r²SCAN+rVV10 gives Au incorporated on the Cu sublattice (Au_{Cu}) in CoAg₂Cu [Cm] (1/9 substitution) a density of states within about 0.4 eV of the Fermi energy of 0.437 states/eV per atom, a spin polarisation near the Fermi level of -36.65 %, a M_tot per cell of 17.13 μB and a highest spin magnetic moment among all atomic sites of 2.071 μB.
r2SCAN gives a neutral S-on-Sn antisite in WTiSn2S8 [C2/m] (24-atom cell) (remark: doubtful: the cell's symmetry or starting geometry may have kept it from a lower structure) a density of states within about 0.4 eV of the Fermi energy of 0.316 states/eV per atom.
HSE06 gives K incorporated on the Sr sublattice (K_{Sr}) in Sr₂TiRuO₆ [Fm3̄m] (1/8 substitution) a density of states within about 0.4 eV of the Fermi energy of 0.142 states/eV per atom, a spin polarisation near the Fermi level of -100 %, a M_tot per cell of 9 μB and a highest spin magnetic moment among all atomic sites of 1.425 μB.
WC gives WRuCo₂ [P4/mmm] a density of states within about 0.4 eV of the Fermi energy of 0.902 states/eV per atom.
rev-vdW-DF2 predicts that a neutral Sc-on-La antisite (Sc_{La}) in LaScGa₂ [Fm3̄m] (calculated in a cell of 32 atoms) has a density of states within about 0.4 eV of the Fermi energy of 0.640 states/eV per atom.
HSE06 gives a neutral O interstitial defect (Oᵢ) in Nb₄Cr₄CN₃ [Amm2] (calculated in a cell of 24 atoms) a density of states within about 0.4 eV of the Fermi energy of 0.241 states/eV per atom.
vdW-DF2 gives a neutral As vacancy (site 1 of 3) in In7As5Sb2 [Immm] (28-atom cell) a density of states within about 0.4 eV of the Fermi energy of 0.465 states/eV per atom.
optB88-vdW predicts that ZrSe₂ [C2/m] has a density of states within about 0.4 eV of the Fermi energy of 0.259 states/eV per atom.
r²SCAN+rVV10 predicts that Pt incorporated on the Pd sublattice (Pt_{Pd}) (next to 2 Bi, 2 Mn and 8 Pd) in MnPd₆Bi [P4/mmm] (1/24 substitution) has a density of states within about 0.4 eV of the Fermi energy of 0.597 states/eV per atom, a spin polarisation near the Fermi level of -1.89 %, a M_tot per cell of 19.75 μB and a highest spin magnetic moment among all atomic sites of 4.327 μB.
r2SCAN gives AgCu₃ [R3̄m] a density of states within about 0.4 eV of the Fermi energy of 0.280 states/eV per atom.
PBEsol predicts that a neutral vacant Ti site (Va_{Ti}) in TiTaIr₂ [P4/mmm] (calculated in a cell of 32 atoms) has a density of states within about 0.4 eV of the Fermi energy of 0.584 states/eV per atom.
r2SCAN gives a neutral vacant Ir site (Va_{Ir}) in RuIrO₄ [Cmmm] (calculated in a cell of 24 atoms) a density of states within about 0.4 eV of the Fermi energy of 0.514 states/eV per atom.